## ClPW, ultrathin sheet
r2SCAN results
remark: doubtful
valence band maximum below the vacuum level: 6.6 eV

## WTe2, sheet, +3% biaxial strain in its plane
revPBE results
valence band maximum below the vacuum level: 4.7 eV

## WMoS4, sheet, +1.5% uniaxial strain along a shortest lattice vector, other dimensions held
PBE results
valence band maximum below the vacuum level: 5.8 eV

## BiSbSeTe2, ultrathin sheet
PBE results
remark: doubtful
valence band maximum below the vacuum level: 5.1 eV